Calculated properties

With rev-vdW-DF2//r2SCAN+rVV10, we obtain for a neutral Sn atom on Ga's site in clean (2×2)-reconstructed GaN(0001) with gallium adatoms (surface cell area 1.05 nm²) (remark: r2SCAN+rVV10 missed its lab check; includes a rearrangement of the surface; the polar slab has an unscreened field) a segregation energy from the fifth atomic layer to an adatom's place (negative if favourable) of -2.70 eV.
Calculations on the gas-phase reaction SbHCl2 → SbCl2 + H with PBE0-D3(BJ) yield a BDE_298 of 248.2 kJ/mol and an entropy of reaction at 298 K and 1 bar of 111 J/(mol K).
With DFT-r2SCAN, we obtain for a Zn atom (neighbours O at 1.80, 1.88 and 2.20 Å; nearest metal Zn at 2.90 Å; 2.41 Å from the defect) at an O vacancy (charge +2; the missing O was bonded to 2 Ga and 3 Zn; nearest metals Zn at 2.1 Å, Ga at 2.2 Å, Zn at 2.4 Å, Zn at 2.4 Å and Ga at 2.8 Å) in low-density amorphous InGaZnO<sub>4</sub> (5.53 g/cm³) (remark: such values missed their lab check; a learned potential made the glass; includes a lasting rearrangement of the glass) a C_Q (e²qQ/h) of ⁶⁷Zn of -51.5 MHz and an asymmetry parameter η of the electric field gradient tensor of 0.67.
Calculations on an O atom (bonded to 2 In and 1 Ga at 1.82 to 2.11 Å) in amorphous In-Ga oxide (In:Ga = 1:2) (defect-free, quenched sample 1) with HSE06 on r2SCAN geometries (remark: such values missed their lab check; a learned potential made the glass) yield a ¹⁷O quadrupole coupling constant (C_Q) of 5.26 MHz.
Calculations on the reaction BF2* → BF* + F* on W(110) with harmonic transition-state theory on rev-vdW-DF2 (remark: this method missed its lab check on barriers) yield a log10 of the forward rate coefficient in s⁻¹ at 200 °C of 9.7, a log10 of the forward rate coefficient in s⁻¹ at 300 °C of 10.2, a log10 of the forward rate coefficient in s⁻¹ at 400 °C of 10.6 and a log10 of the reverse reaction rate per site in s⁻¹ at unit coverages and 300 °C of 5.1.
Calculations on one Sb adatom on free-standing monolayer 1H-MoS<sub>2</sub> with a 21.8° pentagon/heptagon tilt grain boundary (Mo-Mo bonded) with rev-vdW-DF2 on r2SCAN+rVV10 geometries (remark: the same calculation in r2SCAN+rVV10 missed its lab check; the saddle is unconfirmed) yield a penetration transition-state energy vs. free atom of 0.36 eV and a saddle-point energy for permeation through the sheet, relative to an adatom on the pristine sheet of 0.85 eV.
Calculations on anatase TiO2 with 1 Sn for Ti in 16 formula units (stress-free, space group P-4m2, the ideal anatase cell's axes a ≤ b) with DFT (LDA) (remark: the same calculation in PBEsol on the r2SCAN+rVV10 structure missed its lab check) yield an ε<sub>∞</sub> along a of 6.62, a high-frequency dielectric constant along b of 6.62 and an optical dielectric constant along the c axis of 6.10.
Calculations on defect complex V_O + 2 H near the heterointerface of an amorphous Al<sub>2</sub>O<sub>3</sub> film on amorphous In<sub>3</sub>GaZn<sub>2</sub>O<sub>8</sub> (at a depth of 0.4 Å in amorphous In<sub>3</sub>GaZn<sub>2</sub>O<sub>8</sub> from interface 1) with DFT-HSE06 (remark: one site in one model; a lower structure may be missing; the passivant doesn't stay bonded at the defect; not checked against measurements) yield a defect passivation energy, H<sub>2</sub> molecule reference, mid-gap Fermi level of amorphous In<sub>3</sub>GaZn<sub>2</sub>O<sub>8</sub> (negative = energy released) of -3.12 eV.
With transition-state theory on r2SCAN+rVV10, we obtain for the reaction O-H* + HfCpCl3 → O-Hf(C5H5)Cl2* + HCl (HfCpCl3 = trichloro(cyclopentadienyl)hafnium) on β-Si<sub>3</sub>N<sub>4</sub>(0001) surface terminated with 6.0 OH nm⁻² and 6.0 NH nm⁻² (1.50 nm² supercell, gas pressure 10 Pa) (remark: this method missed its lab check on sticking probabilities; the slab has a lower form) a log10 of the reverse rate constant in s⁻¹ at 250 °C of 12.2 and a log10 of the reactive sticking probability at 250 °C of -4.8.
With DFT-r2SCAN, we obtain for In incorporated on the Ge sublattice in rutile GeO<sub>2</sub> (P4<sub>2</sub>/mnm, No. 136) a d<sub>min</sub>(In–O), q = 0 of 2.03 Å, a Δr(In) from the lattice site, q = 0 of 0.09 Å, a d<sub>min</sub>(In–O), q = -1 of 2.04 Å and a Δr(In) from the lattice site, q = -1 of 0.00 Å.
Calculations on a Zn atom (bonded to 4 O; 3.88 Å from the defect) at an O vacancy holding two H (charge 0; as two H on metals; the missing O was bonded to 1 In and 3 Zn; nearest metals Zn at 2.1 Å, Zn at 2.1 Å, Zn at 2.3 Å, In at 2.3 Å and Zn at 3.2 Å) in amorphous ternary oxide containing indium and zinc in a mole ratio of 1 to 3 with DFT-r2SCAN (remark: such values missed their lab check; a learned potential made the glass) yield a C_Q (e²qQ/h) of ⁶⁷Zn of 17.2 MHz and an asymmetry parameter η of the electric field gradient tensor of 0.74.
Calculations on an O atom (bonded to 4 In at 2.12 to 2.28 Å) in amorphous In-Zn oxide (In:Zn = 1:1) (defect-free, quenched sample 4) with HSE06 on r2SCAN geometries (remark: such values missed their lab check; a learned potential made the glass) yield a ¹⁷O quadrupole coupling constant (C_Q) of 1.53 MHz.
With r2SCAN+rVV10, we obtain for t-Hf<sub>0.5</sub>Zr<sub>0.5</sub>O<sub>2</sub>:Be (P42/nmc) with 3.12% Be on the cation sublattice and 1.56% charge-compensating V_O on the O sublattice (epitaxially strained to the (001) plane of the polar phase at -2% biaxial strain, in its own lowest-energy orientation, single Zr<sub>16</sub>Hf<sub>15</sub>BeO<sub>63</sub> SQS) (remark: not checked against measurements) a shortest cell edge in the pseudocubic setting of 4.937 Å, a b<sub>pc</sub> (a<sub>pc</sub> ≤ b<sub>pc</sub> ≤ c<sub>pc</sub>) of 5.110 Å and a longest pseudocubic lattice parameter of 5.139 Å.
With PBE0-D3(BJ) on r2SCAN+rVV10 geometries, we obtain for one N2 molecule in amorphous phase of Si<sub>4</sub>O<sub>5</sub>N<sub>2</sub> (remark: not checked against measurements; a learned potential made the glass) a median E<sub>a</sub> for permeation (highest transition state on the easiest route through the glass vs. the free gas, n = 5 cells) of 1.82 eV and an activation energy for diffusion, from the most stable site to the top of the easiest path through the glass (median of 5 cells) of 2.08 eV.
With transition-state theory on optB88-vdW//r2SCAN+rVV10, we obtain for tricarbonyl(2,3-dimethylbutadiene)ruthenium adsorbed on a full inhibitor layer of ethanol (bound by EtOH → C2H5O* + ½ H2; 6.7 per nm²) on TiN (100), bare (1.78 nm² supercell, gas pressure 10 Pa) (remark: not checked against measurements; with estimated vibrations) a log10 of the equilibrium fractional coverage by the intact molecule at 250 °C, ignoring reactions of -9.7.
Calculations on MeOH adsorbed on hydroxylated α-Al2O3(0001), with 15.3 bridging OH per nm² (coverage 0.73 per nm², intact) with r2SCAN+rVV10 (remark: not checked against measurements) yield an adsorbate binding energy E<sub>b</sub> (more negative = stronger binding) of -0.73 eV.
With DFT-r2SCAN, we obtain for As migration by the interstitial mechanism in cubic Y2O3 (Ia-3) (path: the lowest for long-range travel, charge -1) (remark: not checked against measurements) a migration barrier of 1.14 eV.
With DFT (LDA), we obtain for wurtzite ZnO with Mg on 16.7% of the cation sites ((0001) film at -2% biaxial strain, one quasi-random Zn40Mg8O48 cell) (remark: not checked against measurements) a static k value perpendicular to the c-axis at fixed strain of 8.11 and an ε<sub>zz</sub> (static, z ∥ c) at constant strain of 8.73.
Calculations on a C atom (in C3H5O2; bonded to 2 H and 2 C) of reacted EtCOOH (split into C3H5O2 (on Zr) and H (on O)) on hydroxylated monoclinic ZrO2(-111), with 4.5 bridging OH per nm² (coverage 0.75 per nm²) with r2SCAN ΔSCF on r2SCAN+rVV10 geometries (remark: not checked against measurements; other products may be lower) yield a core-level C 1s binding-energy shift (relative to C bonded to 2 H and 2 C in gaseous EtCOOH) of -1.56 eV, an initial-state part of the C 1s shift (relative to C bonded to 2 H and 2 C in gaseous EtCOOH) of -0.30 eV and a final-state (screening) part of the C 1s shift (relative to C bonded to 2 H and 2 C in gaseous EtCOOH) of -1.26 eV.
With HSE06 + Boltzmann transport with a constant relaxation time, we obtain for hexagonal In1 Se2 Ta1 (P-6m2, No. 187) (crystal structure from r2SCAN) (remark: the same calculation in r2SCAN missed its lab check on Hall coefficients for a constant mean free path; the lattice has imaginary phonons at 295 K in one or more functionals; a component's sign depends on the scattering that is assumed) an ordinary Hall coefficient R<sub>0</sub> at 295 K in a weak field parallel to a (negative for electron-like carriers) of 3.63 ×10⁻¹⁰ m³/C, a low-field ordinary R<sub>H</sub> (295 K, H ∥ c) of -3.99 ×10⁻¹⁰ m³/C and an orientation-averaged normal Hall coefficient at 295 K (low field, negative for n-type conduction) of 1.09 ×10⁻¹⁰ m³/C.
With HSE06 (partly with r2SCAN force constants) + T-matrix and Boltzmann transport, we obtain for Ge incorporated on the Al sublattice in zincblende AlP (F-43m, No. 216) (+1 charge state, 1 × 10²⁰ defects per cm³, at 300 K within the relaxation time approximation, excluding scattering by free carriers) (remark: the same calculation in r2SCAN missed its lab check on dopants that give free carriers; the defect's scattering is probably a little low) a frequency up to which the spectral thermal conductivity integrates to 50% of κ<sub>lat</sub> of 2.6 THz and a phonon mean free path (MFP) at which cumulative κ reaches 50% of the total of 190 nm.
Calculations on a substitutional As atom neighboring a substitutional C atom in Si (spin magnetic moments of 0 and 1 μB in charge states +1 and 0, respectively) with DFT-r2SCAN (remark: the pair isn't bound at some charges) yield a mass-weighted structural difference ΔQ = (Σ m<sub>i</sub> ΔR_i²)^½ between charge states +1 and 0 of 3.40 amu^½ Å and a maximum ionic displacement between the +1 and 0 charge states of 0.50 Å.
With r2SCAN with semicore states, we obtain for a Zn atom (bonded to 4 O at 1.89 to 2.06 Å) in amorphous InGaZnO_x (In/Ga/Zn molar ratio 5/1/3) (pristine, quenched model 3) (remark: such values missed their lab check; a learned potential made the glass) a C_Q (e²qQ/h) of ⁶⁷Zn of 24.0 MHz.
Calculations on gaseous Mo(C4H6)(CO)2⁺ (doublet, cation of: (butadiene)dicarbonylmolybdenum) with r2SCAN-D4//ωB97X-D3(BJ) (remark: a ground state's spin is unsure) yield a quartet–doublet electronic energy gap (E<sub>Q</sub> − E<sub>D</sub>) of 0.29 eV.